## amorphous 5:1:6 indium-gallium-zinc oxide, Ga atom (bonded to 5 O; to 4 O without the defect; 3.87 Å from the defect) at interstitial H (charge -1; as H on metal; nearest metals Zn at 1.6 Å, In at 2.0 Å, Zn at 2.4 Å, Zn at 2.6 Å and Zn at 3.2 Å)
HSE06 on r²SCAN geometries results
remark: such values missed their lab check; a learned potential made the glass; usually not the lowest form at this charge; includes a lasting rearrangement of the glass
⁷¹Ga quadrupolar coupling constant C_Q: -16.2 MHz

## amorphous In-Ga oxide (In:Ga = 1:2), In atom (bonded to 4 O and 1 H; to 5 O without the defect; 1.96 Å from the defect) at an O vacancy holding one H (charge +1; as H on metal; the missing O was bonded to 1 In and 2 Ga; nearest metals Ga at 1.9 Å, In at 2.2 Å, Ga at 2.3 Å, Ga at 3.1 Å and Ga at 3.7 Å)
HSE06 on r²SCAN geometries results
remark: such values missed their lab check, which had only other elements; a learned potential made the glass
C_Q(¹¹⁵In): 357 MHz

## gaseous Zn(NHtBu)2, name: bis(tert-butylamido)zinc
binary-encounter-Bethe (BEB) theory on G0W0 levels//ωB97X-D3(BJ) results
remark: this method missed its lab check
peak electron-impact TICS: 31.3 Å²

## clean tantalum (110) surface, ordered monolayer of the amine C8H19N (R-NH2 → RNH2*, R = octyl)
optB88-vdW on rev-vdW-DF2 geometries results
remark: not checked against measurements; a small difference, which magnifies errors
grafting energy per additional molecule between grafting densities of 3.72 and 4.35 nm⁻² (negative = favourable): -1.4 eV
grafting energy per additional molecule between grafting densities of 4.35 and 5.21 nm⁻² (negative = favourable): -1.6 eV